Computed values

crystal	case	functional	remark	closest N(ads)–Si(surf) contact [Å]	largest C-H bond length inside the adsorbate [Å]	intramolecular C–N bond length of the adsorbed species [Å]
CH2N adsorbed on Si-terminated Mo3Si(110) precovered with 11.8 N per nm²	1.35 nm² cell	rev-vdW-DF2	the surface itself rearranges; the layer rearranges into a higher form than its reference, and a lower one may exist; the layer has a lower arrangement that the search missed; may include a further rebuilding of the surface	1.72	1.11	1.27